Calculated properties

With LDA, we obtain for Pb substituting for Ca in CaCu3Se3 in R-3 (1 in 4) a density of states within about 0.4 eV of the Fermi level of 0.577 states/eV per atom.
With MACE-MPA-0 (machine-learned potential), we obtain for a neutral silicon vacancy (site 1 of 5) in monoclinic Ge9Si5 in Cm, #8 (42-atom cell, Si-rich) a formation energy of 1.9 eV.
Calculations on the (10-11) face of hexagonal TaZn3 intermetallic in P63/mmc, #194 (9.4 Å film) with BEEF-vdW yield a density of states within about 0.2 eV of the Fermi level of 0.637 states/eV per atom.
With r2SCAN, we obtain for the (001) face of orthorhombic tin germanide SnGe3 in Cmcm, #63 (4.2 Å film, hydrogen-capped) a distance between the film's outermost nuclei other than H of 2.078 Å and a shortest distance between two atoms other than H of 2.423 Å.
Calculations on the (001) face of tetragonal holmium silver telluride HoAgTe2 in P-421m, #113 (9.3 Å film) with PBEsol yield a surface energy of 0.4 J/m².
With LDA, we obtain for a germanium dopant on an aluminum site (site 2 of 2) in rhombohedral scandium gallium aluminum nitride Sc2GaAl2N5 in R3m, #160 (1 in 8) (remark: doubtful: it includes the strain energy of another functional's geometry) a substitution energy of 3.8 eV.
Calculations on the (001) surface of YS2 in P21/c (7.7 Å film) with LDA yield an electron affinity of 4.6 eV.
With DD-r2SCANH, we obtain for a neutral oxygen interstitial in tetragonal yttrium indium aluminum nitride Y2In3Al3N8 in P-4, #81 (32-atom cell) a calculated widest gap near the Fermi level of 1.823 eV and a calculated gap between filled and empty levels of 1.823 eV.
With r2SCAN, we obtain for rhombohedral copper gallium tin oxide CuGaSn2O6 in R3, #146 (remark: doubtful: the average over energy may be far from the value at the Fermi level itself, and can even change the other way) a density of states within about 0.4 eV of the Fermi level of 0.592 states/eV per atom.
With PBEsol+DMFT, we obtain for a bromine dopant on a chlorine site in tetragonal rubidium manganese mercury chloride Rb2MnHgCl6 in I4/mmm, #139 (1 in 18) (remark: not the ground state) a largest lasting moment of a d shell in the paramagnet of 4.793 μB and a largest instantaneous moment of a d shell of 4.815 μB.
With r2SCAN, we obtain for an arsenic dopant on an oxygen site in powellite (calcium molybdenum oxide) (1 in 16) a net spin moment of the cell of 1 μB and a largest spin moment on one atom of 0.358 μB.
With r2SCAN, we obtain for the (001) face of orthorhombic TiCoGa2 intermetallic in Cmcm, #63 (12.3 Å film) a work function of 4.4 eV.
With r2SCAN, we obtain for a neutral native nickel interstitial in cubic GdNiBi intermetallic in F-43m, #216 (24-atom cell) (remark: doubtful) a net spin moment of the cell of 56.14 μB and a largest spin moment on one atom of 6.840 μB.
With r2SCAN, we obtain for a silver dopant on a magnesium site in tetragonal Ba2MgAl7 intermetallic in P-4m2, #115 (1 in 4) a substitution energy of -0.1 eV.
With r2SCAN, we obtain for the (010) face of monoclinic Hf4Zr2CN5 in C2/m, #12 (14.5 Å film) a density of states within about 0.2 eV of the Fermi level of 0.356 states/eV per atom.
Calculations on a neutral copper antisite on the aluminum site (14-fold site) in orthorhombic Rh4CuAl3 intermetallic in Pmmm, #47 (32-atom cell, from the pure elements) with r2SCAN+SOC yield a formation energy of 2.5 eV.